DFT results

LAK on r2SCAN geometries run on amorphous In-Zn oxide (In:Zn = 5:1), O atom (bonded to 3 In; 2.82 Å from the defect) at interstitial H (charge -1; as H on metal; nearest metals In at 1.8 Å, In at 1.9 Å, Zn at 2.2 Å, Zn at 3.5 Å and In at 3.5 Å) (remark: such values missed their lab check; a learned potential made the glass; usually not the lowest form at this charge) finished: ¹⁷O C_Q = 3.23 MHz